## α-cristobalite SiO$_{2}$(101) with a single-silanol density of 4.9 nm⁻², reaction Zn-O-H* + Ti(OMe)4 → Zn-O-Ti(OMe)3* + MeOH (next cycle's ligand exchange; following O-H* + ZnMe2 → O-ZnMe* + CH4 and then O-ZnMe* + H2O → O-Zn(OH)* + CH4; the grafted Zn is bonded to one O and one OH of the surface), periodic cell with a 1.63 nm² cross section
r²SCAN+rVV10 results
saddle-point distance R(H···O) of the bond formed in the reaction: 1.24 angstrom
saddle-point distance R(Ti···O) of the bond formed in the reaction: 1.93 angstrom
TS bond length of the scissile O-H bond: 1.19 angstrom
TS bond length of the scissile Ti-O bond: 2.04 angstrom
lower bound on the imaginary frequency of the transition state: 1000 cm⁻¹

## hydroxylated α-Al2O3(0001), with 15.3 bridging OH per nm², reaction O-H* + Zr(OMe)4 → O-Zr(OMe)3* + MeOH (first ligand exchange), 1.37 nm² cell
r²SCAN+rVV10 results
saddle-point distance R(H···O) of the bond formed in the reaction: 1.37 angstrom
saddle-point distance R(Zr···O) of the bond formed in the reaction: 2.34 angstrom
TS bond length of the scissile O-H bond: 1.08 angstrom
TS bond length of the scissile Zr-O bond: 2.18 angstrom

## bare m-WO$_{3}$(001), reaction H2S → SH* + H* (dissociative adsorption), 1.08 nm² slab cell
r²SCAN+rVV10 results
R(H-O) in the transition-state geometry, new bond: 1.11 angstrom
R(S-W) in the transition-state geometry, new bond: 2.63 angstrom
TS bond length of the H–S bond that is cleaved: 1.76 angstrom
lower bound on the imaginary frequency of the transition state: 210 cm⁻¹